Na2SrMgBi2 [Pmc21] by r²SCAN+rVV10 → mean phonon frequency (Na) 129 cm-1, mean phonon frequency (Sr) 104 cm-1, mean phonon frequency (Mg) 195 cm-1, mean phonon frequency (Bi) 67 cm-1